DFT results

Au(C3H4N2)(H2O)3³⁺ (aq), square planar, singlet, ligand bound by 1 ring N, protonated at ring N; ligand, in any protonation state: imidazole | ωB97M-V/SMD//B3LYP-D4 with no outer waters | Au partial atomic charge (IAO): 1.56 e | intrinsic atomic orbital charge on the imidazole ligand: 0.51 e | IAO charge per coordinated H2O (avg.): 0.31 e | intrinsic atomic orbital (IAO) charge of the most positive hydrogen: 0.482 e